Computed values

r2SCAN+rVV10 run on a 6-layer stack of BN in Ab Bc Ab Ca Bc Ca stacking, sites lettered from the bottom, anions in capitals (remark: not checked against measurements) finished: share of the valence band maximum on layer 6 from the bottom = 14 %, conduction band minimum relative to the vacuum above (at M) = -1.354 eV, share of the conduction band minimum on layer 1 from the bottom = 6 %, share of the conduction band minimum on layer 2 from the bottom = 43 %, share of the conduction band minimum on layer 3 from the bottom = 31 %, share of the conduction band minimum on layer 4 from the bottom = 16 %